Calculated properties

formula	system	functional	remark	result
Ge(100)-(2×1) with OH-Ge-Ge-H dimers, all oriented the same way along the row	reaction O-H* + SiH3(NiPr2) → O-SiH3* + HNiPr2 (first ligand exchange), 1.28 nm² cell	transition-state theory on ωB97M-V//r2SCAN+rVV10 with a CCSD(T) cluster correction	r2SCAN+rVV10 missed its lab check on barriers; a higher saddle may lie on the way	log10[k(100 °C)/s⁻¹], starting from the adsorbed state 4.0; log10[k(200 °C)/s⁻¹], starting from the adsorbed state 5.7; log10[k(300 °C)/s⁻¹], starting from the adsorbed state 6.8; log10[k(400 °C)/s⁻¹], starting from the adsorbed state 7.6
noncrystalline SiO2 surface with 4.1 OH per 100 Å²	etch step (*O)2SiF2 + HF(g) + MeOH(g) → (*O)SiF3 + *OH + CH3OH(g) (HF breaking the Si-O back bond, with MeOH as the proton's relay; once the site has reacted with 1 HF), at the Si that starts bonded to F at 1.57, F at 1.58, O at 1.60 and O at 1.61 Å, whose 1.61 Å bond breaks, 1.45 nm² cell	transition-state theory on HSE06-D3(BJ)//r2SCAN+rVV10 with a CCSD(T) cluster correction	r2SCAN+rVV10 missed its lab check on barriers; a higher saddle may lie on the way; one patch of a glass that a learned potential made; one site of one small amorphous model; the products lie above the transition state; the surface is metastable, as it has a lower form	log base 10 of the per-second reaction rate constant of the adsorbed species at 25 °C 1.2; log base 10 of the per-second reaction rate constant of the adsorbed species at 250 °C 5.7; log base 10 of the per-second reaction rate constant of the adsorbed species at 600 °C 8.0
Si(111) whose top-layer Si atoms each carry one H	etch step (*Si)2SiCl2 → the surface without it + SiCl2(g) (SiCl2 leaving; once the site has reacted with 1 HCl), 1.15 nm² cell	transition-state theory on r2SCAN+rVV10	this method missed its lab check on barriers; the products lie above the transition state; the saddle may be that of another motion	decimal logarithm of the rate constant for surmounting the barrier (s⁻¹) at T = 25 °C -32.1; decimal logarithm of the rate constant for surmounting the barrier (s⁻¹) at T = 250 °C -11.7; decimal logarithm of the rate constant for surmounting the barrier (s⁻¹) at T = 600 °C -0.9
otherwise hydrogen-covered silicon (001)-(2×1) surface	reaction NH3(g) → NH2* + H* (dissociative adsorption) at the two atoms of one dimer (bare Ge and bare Ge), 2.36 nm² cell	transition-state theory on r2SCAN+rVV10	this method missed its lab check on barriers	log10[k(800 °C)/s⁻¹], starting from the adsorbed state 7.3; log10[k(1000 °C)/s⁻¹], starting from the adsorbed state 8.1
2×1-reconstructed clean Si(001)	reaction AsH3(g) → AsH2* + H* (dissociative adsorption; AsH2 goes to the Si atom and H to the Sb atom) at the two atoms of one dimer (bare Si and bare Sb), 2.36 nm² cell	transition-state theory on HSE06-D3(BJ)//r2SCAN+rVV10	r2SCAN+rVV10 missed its lab check on barriers; a barrierless path may exist; a lower path may exist; its electronic state is in doubt; the adsorbed state is at another site	log10[k(400 °C)/s⁻¹], starting from the adsorbed state 3.8; log10[k(600 °C)/s⁻¹], starting from the adsorbed state 6.0; log10[k(800 °C)/s⁻¹], starting from the adsorbed state 7.4; log10[k(1000 °C)/s⁻¹], starting from the adsorbed state 8.3
bare Co(0001)	reaction HfCl4 → HfCl3* + Cl* (dissociative adsorption), 0.84 nm² cell	transition-state theory on r2SCAN+rVV10	this method missed its lab check on barriers	log10[k(100 °C)/s⁻¹], starting from the adsorbed state 10.4; log10[k(200 °C)/s⁻¹], starting from the adsorbed state 10.8; log10[k(300 °C)/s⁻¹], starting from the adsorbed state 11.0; log10[k(400 °C)/s⁻¹], starting from the adsorbed state 11.2
H-covered Si(001)-2×1, strained by −3.0% in its plane	reaction Sn (second layer) + Si (top layer) → Sn (top layer) + Si (second layer) (direct exchange between the top two layers; the two bonded atoms swap places directly, with no adatom or vacancy to help), 2.22 nm² cell	transition-state theory on HSE06-D3(BJ)//r2SCAN+rVV10	not checked against measurements	decadic logarithm of the kinetic constant for passing over the barrier, k in s⁻¹, at 400 °C -4.6; decadic logarithm of the kinetic constant for passing over the barrier, k in s⁻¹, at 600 °C -0.4; decadic logarithm of the kinetic constant for passing over the barrier, k in s⁻¹, at 800 °C 2.3; decadic logarithm of the kinetic constant for passing over the barrier, k in s⁻¹, at 1000 °C 4.1
hydroxylated anatase TiO2(001) (4.7 terminal OH nm⁻²)	reaction O-H* + ZnEt2 → O-ZnEt* + C2H6 (first ligand exchange), 1.28 nm² cell	transition-state theory on r2SCAN+rVV10	this method missed its lab check on barriers	log10[k(100 °C)/s⁻¹], starting from the adsorbed state 9.9; log10[k(200 °C)/s⁻¹], starting from the adsorbed state 10.4; log10[k(300 °C)/s⁻¹], starting from the adsorbed state 10.8; log10[k(400 °C)/s⁻¹], starting from the adsorbed state 11.0
fluorinated α-Al2O3(0001), θ(F) = 10.2 nm⁻²	ligand transfer F* + Si(CH3)4 → CH3* + SiF(CH3)3, which hands CH3 to a top Al atom (originally bonded to 2 O and 2 F), 1.37 nm² cell	transition-state theory on rev-vdW-DF2//r2SCAN+rVV10	r2SCAN+rVV10 missed its lab check on barriers; a higher saddle may lie on the way; the starting site has a lower form	log10 of the kinetic constant in s⁻¹ for the adsorbed molecule passing over the barrier at 150 °C 0.6; log10 of the kinetic constant in s⁻¹ for the adsorbed molecule passing over the barrier at 250 °C 2.8; log10 of the kinetic constant in s⁻¹ for the adsorbed molecule passing over the barrier at 350 °C 4.3
non-crystalline InGaZnO4 with 6.9 surface OH per nm²	reaction O-TaCl4* + H2O → O-TaCl3(OH)* + HCl (co-reactant's ligand exchange; following O-H* + TaCl5 → O-TaCl4* + HCl; the grafted Ta is bonded to one O and one OH of the surface), 1.16 nm² cell	transition-state theory on HSE06-D3(BJ)//r2SCAN+rVV10	r2SCAN+rVV10 missed its lab check on barriers; a higher saddle may lie on the way; one patch of a glass that a learned potential made; other bonds change too	log10[k(100 °C)/s⁻¹], starting from the adsorbed state -2.7; log10[k(200 °C)/s⁻¹], starting from the adsorbed state 0.9; log10[k(300 °C)/s⁻¹], starting from the adsorbed state 3.3; log10[k(400 °C)/s⁻¹], starting from the adsorbed state 5.0
RuAl(110) surface carrying 6.0 Cl atoms per nm² on its terrace	etch step *AlCl2 + *Cl → AlCl3(g) (the Al is an adatom, and takes Cl from the terrace), 1.00 nm² cell	transition-state theory on rev-vdW-DF2//r2SCAN+rVV10	not checked against measurements; its electronic state is in doubt; r2SCAN+rVV10's magnetism here may be an artefact; the products lie above the transition state	decimal logarithm of the rate constant for surmounting the barrier (s⁻¹) at T = 25 °C 10.4; decimal logarithm of the rate constant for surmounting the barrier (s⁻¹) at T = 250 °C 11.4; decimal logarithm of the rate constant for surmounting the barrier (s⁻¹) at T = 600 °C 11.9
H-covered Ge(001)-2×1 doped with a single B atom at the first atom's dimer-partner site	reaction H* + H* → H2(g) (recombinative desorption) at neighbouring atoms of two dimers in one row (Ge-H and Ge-H), no H on B, 2.56 nm² cell	transition-state theory on r2SCAN+rVV10	this method missed its lab check on barriers	decadic logarithm of the kinetic constant for passing over the barrier, k in s⁻¹, at 300 °C -0.2; decadic logarithm of the kinetic constant for passing over the barrier, k in s⁻¹, at 400 °C 1.8; decadic logarithm of the kinetic constant for passing over the barrier, k in s⁻¹, at 500 °C 3.3
non-crystalline HfO2 with 6.7 surface OH per nm²	reaction O-H* + O-Hf(NEtMe)3* → (O)2Hf(NEtMe)2* + HNEtMe (later ligand exchange; following O-H* + Hf(NEtMe)4 → O-Hf(NEtMe)3* + HNEtMe; the grafted Hf is bonded to two O and one OH of the surface), 1.19 nm² cell	transition-state theory on rev-vdW-DF2//r2SCAN+rVV10	r2SCAN+rVV10 missed its lab check on barriers; one patch of a glass that a learned potential made; the products lie above the transition state	log10 of the rate constant in s⁻¹ from the start of the path at 100 °C 10.8; log10 of the rate constant in s⁻¹ from the start of the path at 200 °C 11.1; log10 of the rate constant in s⁻¹ from the start of the path at 300 °C 11.3; log10 of the rate constant in s⁻¹ from the start of the path at 400 °C 11.4
GaN(0001) with H background coverage around the reaction site	reaction Mg(C5H5)2(g) + NH2* → NH(MgC5H5)* + C5H6(g) (exchange with a surface group; the two bonds swap partners) at a surface Ga atom, H on three top atoms in four, a neighbouring Ga bears H, 1.05 nm² cell	transition-state theory on HSE06-D3(BJ)//r2SCAN+rVV10	not checked against measurements; the surface rearranged as it relaxed	log10(k/s⁻¹) from an intermediate at 700 °C 3.6; log10(k/s⁻¹) from an intermediate at 900 °C 5.3; log10(k/s⁻¹) from an intermediate at 1100 °C 6.6
β-Si3N4(0001) surface terminated with 6.0 F and 6.0 NH per nm²	ligand transfer F* + Sn(acac)2 → acac* + SnF(acac), which hands acac to a top Si atom (originally bonded to 3 N and 1 F), 1.50 nm² cell	transition-state theory on HSE06-D3(BJ)//r2SCAN+rVV10	r2SCAN+rVV10 missed its lab check on barriers; a lower path may exist	log10 of the kinetic constant in s⁻¹ for the adsorbed molecule passing over the barrier at 150 °C -11.9; log10 of the kinetic constant in s⁻¹ for the adsorbed molecule passing over the barrier at 250 °C -7.1; log10 of the kinetic constant in s⁻¹ for the adsorbed molecule passing over the barrier at 350 °C -3.9
clean Si(001)-(2×1) surface, ε_xx = ε_yy = +1.5%	reaction In (second layer) + Si (top layer) → In (top layer) + Si (second layer) (direct exchange between the top two layers; the two bonded atoms swap places directly, with no adatom or vacancy to help), 2.44 nm² cell	transition-state theory on HSE06-D3(BJ)//r2SCAN+rVV10	not checked against measurements	decadic logarithm of the kinetic constant for passing over the barrier, k in s⁻¹, at 400 °C 3.4; decadic logarithm of the kinetic constant for passing over the barrier, k in s⁻¹, at 600 °C 5.7; decadic logarithm of the kinetic constant for passing over the barrier, k in s⁻¹, at 800 °C 7.1; decadic logarithm of the kinetic constant for passing over the barrier, k in s⁻¹, at 1000 °C 8.1
CaF2(111)	ligand transfer F* + Si(CH3)4 → CH3* + SiF(CH3)3, which hands CH3 to a top Ca atom (originally bonded to 7 F), 1.52 nm² cell	transition-state theory on rev-vdW-DF2//r2SCAN+rVV10	r2SCAN+rVV10 missed its lab check on barriers; a lower path may exist	log10 of the kinetic constant in s⁻¹ for the adsorbed molecule passing over the barrier at 150 °C -17.3; log10 of the kinetic constant in s⁻¹ for the adsorbed molecule passing over the barrier at 250 °C -11.5; log10 of the kinetic constant in s⁻¹ for the adsorbed molecule passing over the barrier at 350 °C -7.5
NiAl(110) surface carrying 6.5 Cl atoms per nm² on its terrace	etch step *NiCl + *Cl → NiCl2(g) (the Ni is an adatom, and takes Cl from the terrace), 0.92 nm² cell	transition-state theory on rev-vdW-DF2//r2SCAN+rVV10	not checked against measurements; the products lie above the transition state	decimal logarithm of the rate constant for surmounting the barrier (s⁻¹) at T = 25 °C 9.5; decimal logarithm of the rate constant for surmounting the barrier (s⁻¹) at T = 250 °C 10.8; decimal logarithm of the rate constant for surmounting the barrier (s⁻¹) at T = 600 °C 11.5
W(110) + 3.5 F nm⁻² (terrace)	etch step *WF + *F → WF2(g) (the W is an adatom, and takes F from the terrace), 1.13 nm² cell	transition-state theory on rev-vdW-DF2//r2SCAN+rVV10	not checked against measurements; the products lie above the transition state	decimal logarithm of the rate constant for surmounting the barrier (s⁻¹) at T = 25 °C 2.3; decimal logarithm of the rate constant for surmounting the barrier (s⁻¹) at T = 250 °C 6.8; decimal logarithm of the rate constant for surmounting the barrier (s⁻¹) at T = 600 °C 9.2
otherwise clean AlN(11-20)	reaction NH2* → NH* + H* (decomposition of an adsorbed fragment; the group's H moves to a surface N atom that is three or more bonds from its site, and its N atom bonds to a surface Al atom that is two bonds from its site) at two bonded surface atoms (Al-NH2 and N-H), 1.07 nm² cell	transition-state theory on RPBE//r2SCAN+rVV10	r2SCAN+rVV10 missed its lab check on barriers	barrier-crossing rate constant at 1100 °C expressed as log10(k/s⁻¹) 6.4; barrier-crossing rate constant at 1350 °C expressed as log10(k/s⁻¹) 7.3; barrier-crossing rate constant at 1600 °C expressed as log10(k/s⁻¹) 8.0
adsorbate-free GaAs(110)	reaction P (adatom) + As (top layer) → P (top layer) + As (adatom) (an adatom's exchange into the top layer), 1.35 nm² cell	transition-state theory on HSE06-D3(BJ)//r2SCAN+rVV10	not checked against measurements; a lower path may exist	decadic logarithm of the kinetic constant for passing over the barrier, k in s⁻¹, at 400 °C 7.7; decadic logarithm of the kinetic constant for passing over the barrier, k in s⁻¹, at 550 °C 8.6; decadic logarithm of the kinetic constant for passing over the barrier, k in s⁻¹, at 700 °C 9.2
H-covered Si0.75Ge0.25(001)-(2×1) under −1.0% epitaxial strain, commensurate with Si	reaction H* + H* → H2(g) (recombinative desorption) at the two atoms of one dimer (Si-H and Si-H), 2.36 nm² cell	transition-state theory on ωB97M-V//r2SCAN+rVV10 with a CCSD(T) cluster correction	r2SCAN+rVV10 missed its lab check on barriers; one random arrangement of the alloy	decadic logarithm of the kinetic constant for passing over the barrier, k in s⁻¹, at 400 °C -8.0; decadic logarithm of the kinetic constant for passing over the barrier, k in s⁻¹, at 600 °C -3.1; decadic logarithm of the kinetic constant for passing over the barrier, k in s⁻¹, at 800 °C 0.0; decadic logarithm of the kinetic constant for passing over the barrier, k in s⁻¹, at 1000 °C 2.1
otherwise clean Si(001)-2×1 with one P atom occupying the closest equivalent top site that is not bonded to the site	reaction SiH2Cl* → SiHCl* + H* (decomposition of an adsorbed fragment; the group's H moves to a surface Si atom that is three or more bonds from its site, and its Si atom bonds to a surface Si atom that is two bonds from its site) at the two atoms of one dimer (Si-SiH2Cl and Si-Cl), 2.36 nm² cell	transition-state theory on r2SCAN+rVV10	this method missed its lab check on barriers; a bare dimer is flat rather than buckled in some state; a lower path may exist; its electronic state is in doubt	decadic logarithm of the kinetic constant for passing over the barrier, k in s⁻¹, at 400 °C 6.7; decadic logarithm of the kinetic constant for passing over the barrier, k in s⁻¹, at 600 °C 8.1; decadic logarithm of the kinetic constant for passing over the barrier, k in s⁻¹, at 800 °C 9.0; decadic logarithm of the kinetic constant for passing over the barrier, k in s⁻¹, at 1000 °C 9.6
bare Mo(110)	reaction Co(C5H5)(CO)* → Co(C5H5)* + CO* (further dissociation; following CoCp(CO)2 → Co(C5H5)(CO)* + CO*; the grafted Co is bonded to three Mo of the surface), 1.12 nm² cell	transition-state theory on r2SCAN+rVV10	not checked against measurements	decadic logarithm of the kinetic constant for passing over the barrier, k in s⁻¹, at 100 °C 9.1; decadic logarithm of the kinetic constant for passing over the barrier, k in s⁻¹, at 200 °C 10.0; decadic logarithm of the kinetic constant for passing over the barrier, k in s⁻¹, at 300 °C 10.6; decadic logarithm of the kinetic constant for passing over the barrier, k in s⁻¹, at 400 °C 11.0